Simulation summary

ordered PbSe₀.₅Te₀.₅ (100) surface in I4₁/amd, no. 141, 9.4 Å thin film by BLYP → electron affinity 3.52 eV
W₃Ir intermetallic in Pm3̄n, no. 223 by OFR2 → heat of formation -0.01 eV per atom
Mg4La4Zn3CdIn4 in P-43m by PET-MAD-S 1.6 (machine-learned potential) → shear modulus (VRH average) 16.40 GPa, E_VRH 44.88 GPa, highest Γ-point phonon frequency of the simulation cell 196.6 cm^-1, E_mix (ref. MgLaZnIn and MgLaCdIn, both F4̄3m) 0.502 meV/atom, Poisson's ratio (Voigt–Reuss–Hill average) 0.369, longitudinal wave velocity of the polycrystalline aggregate 3.619 km s⁻¹
MnFe₆Al₅ intermetallic, (010) surface slab, around 12 Å thick, {110} surface in the parent cubic setting by mBEEF (remark: doubtful) → DOS within ~0.2 eV of EF 0.692 states/eV per atom, spin polarisation near the Fermi level -12.27 %, maximum local spin moment 2.262 μB
In₃Ga₄PAs₆ in Cm, no. 8, Zn-on-Ga substitution (site 3 of 4), site fraction 1/12 by r²SCAN+D3(BJ) → ΔE_sub 0.75 eV
Au₆InSn₃ intermetallic in Cmc2₁, no. 36, (110) slab, 13.9 Å thin film by DFT-PBEsol → DOS within ~0.2 eV of EF 0.372 states/eV per atom
Ca₃Ag₂Zn₇ intermetallic in C2/m, no. 12, neutral Ca on the Ag site, 36-atom host supercell by DFT-r2SCAN → DOS within ~0.4 eV of EF 0.427 states/eV per atom
RbBr₂Cl in P1̄, no. 2 by DFT-HSE06 → calculated largest eigenvalue gap in the neighborhood of the Fermi level 3.353 eV, calculated E_gap (HOMO-LUMO) 3.353 eV
KTlCl4 in I41/a, (101) surface, 12.6 Å film by DFT (LDA) → calculated VBM–CBM gap 2.48 eV
Sc3Sb2Te in C2/m, (100) surface, 14.5 Å film by DFT-HSE06 → DOS within ~0.2 eV of EF 0.346 states/eV per atom
K2MnCl4Br2 in I4/mmm, (101) surface, 5.7 Å film by DFT-r2SCAN → net magnetic moment μ 0.33 Bohr magnetons per atom
RaSr3S4 in Cmmm by rev-vdW-DF2 → calculated largest eigenvalue gap in the neighborhood of the Fermi level 2.302 eV, calculated E_gap (HOMO-LUMO) 2.302 eV
Hf₃CoGa₃ intermetallic in C2/m, no. 12, (001) slab, 12.4 Å thin film by DFT-r2SCAN → work function φ 4.16 eV
Sr4Ti4O11 in Pmm2, neutral O vacancy (site 5 of 5), 38-atom cell by DFT-HSE06 → DOS within ~0.4 eV of EF 0.165 states/eV per atom, spin polarisation near the Fermi level 51.93 %, maximum local spin moment 0.374 μB
CaHgI₂ (calcium mercury iodide) in R3̄m, no. 166, (112̄0) slab, 6.6 Å thin film by DFT (LDA) → electron affinity 2.81 eV
AlInB₄SbAs₅ in Cm, no. 8 by DFT-r2SCAN (remark: doubtful: the cell and its end members may not have kept one structure) → E_mix (ref. Al₂B₄SbAs₅ and In₂B₄SbAs₅, both Cm) 21.21 meV/atom
YInAlN₃ (yttrium indium aluminum nitride) in P2₁, no. 4 by DSH → calculated largest eigenvalue gap in the neighborhood of the Fermi level 3.633 eV, calculated E_gap (HOMO-LUMO) 3.633 eV
SrNbO3 in Pnma by PBEsol+DMFT → highest long-lived on-site d-electron moment in the paramagnetic (PM) phase 0.194 μB, largest instantaneous d-shell moment m_inst 1.494 μB, quasiparticle mass enhancement factor m*/mb 1.237
CaY₂O₂ (calcium yttrium oxide) in I4/mmm, no. 139 by DFT-HSE06 → DOS within ~0.2 eV of EF 0.406 states/eV per atom
La₉Co₂Sn₃ intermetallic in P3̄m1, no. 164 by vdW-DF3-opt1 → DOS within ~0.4 eV of EF 0.881 states/eV per atom
TaW6 in I4/mmm by r²SCAN-L → DOS within ~0.2 eV of EF 0.341 states/eV per atom
Sc₂PdAu intermetallic in P4/mmm, no. 123, (110) slab, 4.7 Å thin film by DFT-r2SCAN → average nearest-neighbor distance ⟨dNN⟩ 2.683 Å, slab thickness between the outermost nuclei 2.365 Å, smallest interatomic separation 2.653 Å
Pd7Cu4Ga in P-3m1, (10-10) surface, 7.3 Å film by GAM (remark: doubtful) → DOS within ~0.2 eV of EF 0.427 states/eV per atom
Sn3Si5 in I-42m, Ge substituting for Sn (site 1 of 2), 1 in 15 by DFT-r2SCAN → a 5.843 Å, lattice parameter c 11.66 Å, average nearest-neighbor distance at the 4-coordinate dopant site 2.433 Å, change in average atomic volume -1.210 %